We ran r2SCAN+rVV10 on CuC2S2 in C2/m, no. 12 and found that its net magnetic moment μ is 0.00 μ_B/atom.
We ran r2SCAN+U on szmikite (MnSO4·H2O) and found that its net magnetic moment μ is 0.00 μ_B/atom.
We ran DFT (r2SCAN) on BaMo3Bi3 in P63/m and found that its net magnetic moment μ is 0.00 μ_B/atom.
When Cs2NaYCl6 in Fm-3m is calculated with hybrid DFT (HSE06), the net magnetic moment μ is 0.00 μ_B/atom.
We ran r2SCAN+rVV10 on NaBaAg2Te4 in P4mm, no. 99 and found that its net magnetic moment μ is 0.00 μ_B/atom.
When Mg2BN2F in Imm2, no. 44 is calculated with DFT (r2SCAN), the net magnetic moment μ is 0.00 μ_B/atom.
When NiCuAl2 in Fm-3m, no. 225 is calculated with DFT (PBE), the net magnetic moment μ is 0.00 μ_B/atom.
When Fe3GeO6 in Ima2, no. 46 is calculated with r2SCAN+U, the net magnetic moment μ is 0.90 μ_B/atom.